Calculated properties

| Crystal | System | Functional | Remark | q(E_F = E_VBM), 4H-SiC [e] | Stable charge state at the CBM of 4H-SiC [e] |
|---|---|---|---|---|---|
| P-substituted Si dangling bond back-bonded to two C and one N near the interface between nitrided SiO₂ and 4H-SiC(112̄0) | 0.7 Å into the 4H-SiC from interface 2 | DFT (r2SCAN) | one site in one model; shallow levels aren't counted | 1 | 0.00 |